Simulation summary

the reaction Al(N(CH3)2)2(iPr-amd)* → Al(N(CH3)2)2* + iPr-amd* on Al/Co-terminated CoAl(110), iPr-amd: N,N'-diisopropylacetamidinate by r²SCAN+rVV10//rev-vdW-DF2 (remark: this method puts whole depositions too far uphill; the slab's lower magnetic state isn't used) → reaction energy with each species adsorbed separately -0.68 eV
two-atom system of uncharged Kr and Ir in free space, energetically lowest electronic state obtained by scalar-relativistic r²SCAN → energy of the highest occupied orbital at an internuclear distance of 0.35 Å -3.29 eV, energy of the highest occupied orbital at an internuclear distance of 0.4 Å -4.08 eV, energy of the highest occupied orbital at an internuclear distance of 0.45 Å -4.36 eV, energy of the highest occupied orbital at an internuclear distance of 0.5 Å -3.98 eV, energy of the highest occupied orbital at an internuclear distance of 0.6 Å -3.31 eV, energy of the highest occupied orbital at an internuclear distance of 0.7 Å -3.20 eV
reaction MoHCl2(g) + e⁻ → MoHCl⁻(g) + Cl(g) by r²SCAN-D4//ωB97X-D3(BJ) (remark: not checked against measurements) → minimum energy thermochemically required for the reaction at 0 K 2.26 eV
aqueous half-reaction [MoOF5(OH)]²⁻ + H⁺ + e⁻ ⇌ [MoOF5]²⁻ + H2O by PBE0-D3(BJ)/SMD//B3LYP-D4 with no outer waters (remark: the same calculation in ωB97M-V/SMD missed its lab check; the method's mean absolute error on like measurements is 0.38 V) → standard electrode potential vs SHE 1.45 V
wet-etch reaction in which aqueous OH⁻ breaks the Si-Si bond of silicon modeled as a SiH2(OH)-SiH(SiH3)2 cluster, explicit solvation by 3 extra waters, 1 molar etchant, direct channel, not via an adduct by LC-ωPBE-D3(BJ)/SMD//B3LYP-D4 (remark: this method missed its lab check) → free energy of activation ΔG_act (25 °C, max. rise from reactants or any prior minimum) 74.9 kJ/mol, log10 of the pseudo-first-order Eyring rate constant per bond in s⁻¹ at 25 °C and 1 mol/L etchant -0.3
tetragonal (P42/nmc) Hf0.5Zr0.5O2 co-doped with La on 3.12% and Gd on 3.12% of the cation sites, with compensating vacancies on 1.56% of the O sites, 0 GPa, Hf15Zr15LaGdO63 quasirandom supercell, single configuration by LDA (remark: not checked against measurements; the tetragonal cell is distorted, and is tetragonal only on average; the cell is held, and may deform if free) → mean optical dielectric constant 5.31
elementary step N2H4* → NH2NH* + H* on NH-covered Ru(0001) with 5.9 preadsorbed NH per nm², A = 1.02 nm² by RPBE//rev-vdW-DF2 → reaction barrier measured from the adsorbed reactant 0.76 eV, reverse activation energy relative to the separately adsorbed products 1.14 eV, TS energy shift, covered minus clean surface, gas-referenced 0.32 eV
Mo ad-cluster of 6 atoms on Ir(111), most stable cluster geometry obtained, surface reaction not included by RPBE (remark: the same calculation in r2SCAN+rVV10 missed its lab check) → energy released per atom when isolated adatoms aggregate into the cluster (positive if exothermic) 0.28 eV, detachment energy of one atom to an isolated adatom 0.18 eV, energy per atom above the bulk-metal reference 0.78 eV, Eb/n relative to isolated gas-phase atoms (positive = bound) 4.87 eV, fragmentation energy into adsorbed clusters of 3 and 3 atoms -0.05 eV
InAs (F-43m, no. 216), substitutional Te solute on the As site at a coherent (111) twin boundary, twinned by rotation, not reflection, net charge +1 by r²SCAN → net atomic charge of Te from Bader analysis, site nearest the fault plane -0.68 e, distance between tellurium and its closest atom, for Te on the site nearest the fault plane 2.891 Å, tellurium Bader net charge away from the fault (bulk-like site) -0.67 e, distance between Te and its closest neighboring atom, far from the fault 2.89 Å
perovskite SrTiO3 with 1 Hf for Ti in 4 formula units, (111) film at +2% biaxial strain, space group P1 by GGA-PBEsol (remark: not checked against measurements; for one orientation of the dopants) → min. optical phonon freq. at Γ (20 atoms/cell, no NAC) 40 cm-1, maximum zone-center optical frequency ω_max for the 20-atom cell excluding LO-TO splitting 803 cm-1
gas-phase ion-pair formation e⁻ + Al(C5Me5)Me → AlMe⁺ + C5Me5⁻ + e⁻ by r²SCAN-D4//ωB97X-D3(BJ) (remark: not checked against measurements) → minimum energy thermochemically required for the reaction at 0 K 8.43 eV
dissociative ionization of gaseous BF2(OH2) into BF(OH2) + F⁺ + 2 e⁻ by electron impact by ωB97M-V//ωB97X-D3(BJ) (remark: not checked against measurements; a ligand is only loosely held, with no true bond) → minimum energy thermochemically required for the reaction at 0 K 22.33 eV
zinc-blende GaP (F-43m), interstitial Ru by DD-RSH-CAM (remark: a lower state may be missing; this method missed its lab check on levels) → ZPL of the conduction-band-to-defect transition (initial charge state +1) 1.38 eV, relaxation energy for electron capture in charge state +1 0.22 eV, mean phonon energy ħω for electron capture at q = +1 28 meV, lower bound on the HR factor for electron capture at charge +1 7.8, classical electron capture barrier for charge state +1 1.50 eV, free-to-bound emission peak (radiative electron capture, initial q = +1) 1.16 eV
amorphous mixed oxide of indium, gallium and zinc in the atomic proportions 1:1:2, O atom (neighbours Zn at 1.94 Å (which has 4 O), Ga at 1.98 Å (4 O), In at 2.24 Å (5 O), In at 2.32 Å (6 O); 2.32 Å from the defect) at an O vacancy (charge +2; the missing O was bonded to 2 Ga and 1 Zn; nearest metals Ga at 2.1 Å, Zn at 2.4 Å, Zn at 3.1 Å, Ga at 3.2 Å and Zn at 3.5 Å) by LAK ΔSCF on r²SCAN geometries (remark: not checked against measurements; a learned potential made the glass; without the cell's charged background, about 0.2 eV higher per unit of positive charge) → ΔEB(O 1s) with respect to the pristine-film O average 0.85 eV
clean (111) facet of Pt, reaction MoOF4 → MoOF3* + F*, A = 1.07 nm², P = 10 Pa by transition-state theory on optB88-vdW//r²SCAN+rVV10 (remark: r2SCAN+rVV10 missed its lab check on sticking probabilities; its electronic state is in doubt; the product can fall back, so it assumes a further step that takes 1 s; the product is barely a minimum) → log10 of the net rate per site in s⁻¹ at 150 °C, ignoring competing reactions -17.0, log10 of the net rate per site in s⁻¹ at 250 °C, ignoring competing reactions -16.0, log10 of the net rate per site in s⁻¹ at 350 °C, ignoring competing reactions -15.4, log10 of the net rate per site in s⁻¹ at 450 °C, ignoring competing reactions -14.9
Co (Fm-3m, no. 225), brittle cleavage parallel to the (111) crystallographic plane, split where the atomic layer spacing is 2.00 Å by GGA-PBEsol → rigid decohesion energy at an opening of 0.15 Å 0.166 J m⁻², rigid decohesion energy at an opening of 0.3 Å 0.555 J m⁻², rigid decohesion energy at an opening of 0.45 Å 1.053 J m⁻², rigid decohesion energy at an opening of 0.55 Å 1.411 J m⁻², rigid decohesion energy at an opening of 0.6 Å 1.589 J m⁻², rigid decohesion energy at an opening of 0.8 Å 2.279 J m⁻²
β-ZrF4(100), reaction Zr(hfac)* + 3 F* → Zr vacancy + ZrF3(hfac)(g) at a top Zr atom (originally bonded to 6 F), 1.54 nm² cell by RPBE//r²SCAN+rVV10 (remark: not checked against measurements) → etch product desorption energy 0.27 eV
amorphous Ta2O5 with 4.7 OH per nm², reaction [C4H12NSi]* + Ru(tmm)(CO)3 → [C4H12NSi]Ru(tmm)(CO)2* + CO (Ru(tmm)(CO)3 = tricarbonyl(trimethylenemethane)ruthenium) at a full inhibitor layer of bis(dimethylamino)dimethylsilane (bound by SiMe2(NMe2)2 + H* → SiC4H12N* + C2H7N; 3.1 per nm²), less one molecule per cell,, 1.27 nm² cell by optB88-vdW//r²SCAN+rVV10 (remark: not checked against measurements; an unconfirmed saddle; one patch of a glass that a learned potential made; the slab has a lower form) → transition-state level, with the zero of energy at the separated reactants 1.25 eV, reaction barrier from the adsorbed state 1.95 eV
Ta (Im-3m, no. 229), freestanding [110]-oriented nanowire, 0.63 nm in diameter,, 8-atom repeat unit, axial transport at 300 K by PBEsol on rescaled r²SCAN geometries (remark: not checked against measurements; functionals differ widely on its moments; its moments gain little, and may vanish with more k-points) → ballistic Landauer conductance 4.48 G₀, G_ballistic/A 1.14 ×10¹⁵ S/m², ballistic conductance per unit area relative to bulk 0.635, conductivity ratio σ/σ_bulk assuming equal, constant relaxation times 0.445
unpassivated, adsorbate-free p(2x2) Ge(100) with asymmetric surface dimers, reaction Ge2H6 → GeH2(GeH3)* + H*, A = 1.28 nm², P = 10 Pa by transition-state theory on optB88-vdW//r²SCAN+rVV10 (remark: r2SCAN+rVV10 missed its lab check on sticking probabilities; a lower path may exist; with estimated vibrations) → Arrhenius activation energy at 250 °C, relative to the adsorbed state 0.54 eV, common logarithm of the forward reaction rate coefficient (per second, from the adsorbed state) at 250 °C 8.9, log10 of the backward rate constant (s⁻¹) at 250 °C 0.5, base-10 logarithm of the per-site forward rate in s⁻¹ at 250 °C, assuming no reverse reaction 2.2
reactant complex for gas-phase oxidative addition of NH3 to RuCl2(CO)2 to give RuH(NH2)Cl2(CO)2, multiplicity: singlet by ωB97M-V//ωB97X-D3(BJ) (remark: not checked against measurements) → enthalpy at 298 K with respect to the infinitely separated reactants -156.4 kJ/mol
ZrAu3 (Pmmn, no. 59), a < b setting by PBEsol + Boltzmann transport (remark: the same calculation in r2SCAN missed its lab check) → a-axis phonon-limited resistivity at 295 K 28.2 μΩ·cm, ρb(295 K), phonon-limited 17.1 μΩ·cm, c-axis phonon-limited resistivity at 295 K 40.1 μΩ·cm, direction-averaged phonon-limited resistivity at 295 K 25.2 μΩ·cm
GaMe3 adsorbed on fluorinated bixbyite In2O3(111), with 10.1 F per nm², coverage 0.56 per nm², intact by r²SCAN+rVV10 (remark: one of several forms of this termination; at best metastable, as a reacted form is lower in r2SCAN+rVV10; a bond of the surface opens) → net Bader charge of the adsorbate 0.23 e, ΔE_vac on adsorption -0.17 eV
gaseous TaF5, p = 10 Pa, p(N2) = 100 Pa by unimolecular rate theory on PBE0-D3(BJ) (remark: the same calculation in ωB97M-V missed its lab check on main-group rates; faster routes may be missing) → log10(k_max / s⁻¹) for total one-step unimolecular decomposition at 100 °C, with k_max an upper bound -61.4, log10(k_max / s⁻¹) for total one-step unimolecular decomposition at 200 °C, with k_max an upper bound -44.6, log10(k_max / s⁻¹) for total one-step unimolecular decomposition at 300 °C, with k_max an upper bound -33.7, log10(k_max / s⁻¹) for total one-step unimolecular decomposition at 400 °C, with k_max an upper bound -26.1